CdBaAsF [P4/nmm], (100) facet, 4.4 Å thick by PBE0@PBE => ionization potential (IP) 4.39 eV
gallium aluminum arsenide Ga<sub>3</sub>Al<sub>2</sub>As<sub>5</sub> [Cm] by PBE => cell parameter a 7.050 angstrom, lattice constant b 4.072 angstrom, c-axis lattice parameter 16.76 angstrom
Al2AsSb [R3m], Cd substituting for Al (next to 1 As and 3 Sb), 1 in 14 by PBEsol => cell parameter a 4.172 angstrom, c-axis lattice parameter 20.86 angstrom, doped-site bond distance d<sub>avg</sub>, averaged over the 4 nearest neighbours 2.689 angstrom, per-atom volume change ΔV/V<sub>0</sub> 0.617 %
Sb<sub>2</sub>Se<sub>2</sub>Te [R3m], 2D sheet, 1L by optB88-vdW (remark: doubtful) => conduction band minimum below the vacuum level 4.81 eV
C15 Rh<sub>2</sub>Y, La-for-Y substitution (La<sub>Y</sub>), 12.5% La-doped by r2SCAN => cell parameter a 7.526 angstrom, doped-site bond distance d<sub>avg</sub>, averaged over the 16 nearest neighbours 3.181 angstrom, per-atom volume change ΔV/V<sub>0</sub> 0.889 %
hafnium niobium vanadium carbide HfNb<sub>2</sub>VC<sub>4</sub> [R3m] by PBE => cell parameter a 3.153 angstrom, c-axis lattice parameter 30.71 angstrom
WMoS4 [P-3m1], neutral S-on-W antisite, 48-atom cell, from the pure elements by LDA (remark: doubtful: it includes the strain energy of another functional's geometry) => formation enthalpy 5.62 eV
Cu2InGaO4 [P-3m1], neutral O vacancy (next to 1 Cu), 32-atom cell, from the pure elements by MACE-MPA-0 (machine-learned potential) => formation enthalpy 4.33 eV